DFT results

1. Ba6Au2Ga (space group Fmmm, No. 69): r2SCAN+rVV10 ħω_p 1.99 eV, square root of the mean-square Fermi velocity 3.00 ×10⁵ m/s, ρλ 40.2 ×10⁻¹⁶ Ω m², smallest principal plasma frequency 1.42 eV, largest principal value of ωp 2.40 eV, ρλ along the most favorable axis 27.3 ×10⁻¹⁶ Ω m²
2. Fe2NiIr6 (space group P42/mnm): r2SCAN + spin-orbit coupling m_orb(Ni) for M ∥ c 0.009 Bohr magnetons, m_orb(Ni) for M ∥ [110] 0.017 Bohr magnetons
3. PdAuSn2 (space group P-3m1, No. 164), gold-197 Mössbauer spectra: r2SCAN meta-GGA Mössbauer quadrupole splitting of gold -1.91 mm/s, Au-site Vzz -18.0 ×10²¹ V/m², (Vxx − Vyy)/Vzz at the Au site 0.00
4. Ba3CuAu (space group C2/m, No. 12): r2SCAN+rVV10 Au quadrupolar coupling constant CQ (absolute value) 92.4 MHz, highest pure quadrupole resonance frequency of gold 49.5 MHz
5. K3Li2GaF9 (space group P-3m1, No. 164): HSE06 hybrid DFT maximum absolute site-projected moment within F spheres 0.34 Bohr magnetons
6. Hf3NbFe2 (space group P4/mmm, No. 123): r2SCAN meta-GGA bandwidth of the spin-wave dispersion 370 meV, maximum spin wave speed c_max 49 km s⁻¹
7. Pr2Ti2O5S2 (space group I4/mmm, No. 139): r2SCAN + spin-orbit coupling (remark: The undoped crystal's own electrons and holes change the coefficient by 10 μV/K or more up to 10¹⁸ per cm³ at 900 K, and the second set's often at heavier doping and lower temperature too. Those values hang on the gap, and on giving electrons and holes the same relaxation time. r2SCAN usually makes a gap too narrow. In the DFT code and without spin-orbit coupling, HSE06 gives these bands a gap of 2.05 eV) S (undoped, 600 K) 21 μV/K
8. In7IrTaO8 (space group F-43m): r2SCAN meta-GGA total magnetic moment per atom 0.00 μB per atom
9. F-43m InP(110) on I-43d Bi4Si3O12(110): r2SCAN+rVV10 with HSE06 band edges (remark: this method missed its lab check) barrier height for electrons going from Bi4Si3O12 to InP -1.61 eV
10. Ba3Y2OsO9 (space group P-3m1, No. 164): r2SCAN meta-GGA Os-site Vzz -2.03 ×10²¹ V/m², (Vxx − Vyy)/Vzz at the Os site 0.00, Os quadrupolar coupling constant CQ (absolute value) 42.2 MHz, highest pure quadrupole resonance frequency of osmium 21.1 MHz
11. amorphous Al42.86N14.29O42.86, N-on-O antisite defect, mean across sites, Fermi energy at the valence band edge, with molecular N2 and molecular O2 as reference states: r2SCAN meta-GGA (remark: the same calculation in HSE06 failed its lab check in oxides; a learned potential made the glass) formation energy in charge state 0 5.16 eV, formation energy in charge state -1 6.14 eV
12. Ca4PtAg3 (space group Pm): r2SCAN meta-GGA Pt-site Vzz 10.4 ×10²¹ V/m², (Vxx − Vyy)/Vzz at the Pt site 0.49